| formula | system | functional | remark | energy of the +1/0 transition level relative to the valence-band edge of In0.5Ga0.5As [eV] |
|---|---|---|---|---|
| arsenic-vacancy–chlorine complex near the interface of Al2O3-capped cation-terminated In0.5Ga0.5As(001) | 2.0 Å deep in In0.5Ga0.5As, from interface 1 at its cation-terminated top (001) face bordering Al2O3 | HISS | one site in one model; a metastable level in HSE06; the same calculation in HSE06 missed its lab check | 0.57 |